Q: What does AM05 give for ZrPd3 (space group I4/mmm) (in the TaPd3 lattice)?
A: The theoretical band-gap energy is 0.0 eV.

Q: What does PBEsol give for monoclinic copper germanium sulphide (biaxial ε∥ = +0.5%, (010) plane)?
A: The total energy per atom referenced to zero strain is 0.430 meV/atom and the mean biaxial stress (tension positive) is 0.766 GPa.

Q: What does PBEsol give for Ti7Ge (space group Pm-3) (on the lattice of V7Ge)?
A: The theoretical band-gap energy is 0.0 eV.

Q: What does r2SCAN give for YLuV2O8 (space group I-4)?
A: The theoretical minimum direct band gap is 3.056 eV.